Calculated properties

PBE+D3(BJ) predicts that trigonal VPtSSe₃ (No. 156) has a volume of 19 Å³/atom.

SevenNet-0 (machine-learned potential) gives Sr2AuGaO4 (P4/mmm) a volume of 15 Å³/atom.